r²SCAN+rVV10 run on clean W(110), surface W atom (bonded to 10 W, and to Co of the adsorbate; level with the adsorbate-free surface's top heavy atom; one of 3 alike) beside the adsorbed product of the step Co(C5H5)(CO)* → Co(C5H5)* + CO* (earlier: CoCp(CO)2 dissociates at its bond to CO), surface coverage 0.88 nm⁻² (remark: the product may have lower forms) finished: shortest W-W bond distance = 2.71 Å, longest W–W bond length = 3.19 Å, bond length between surface W and adsorbate Co = 2.80 Å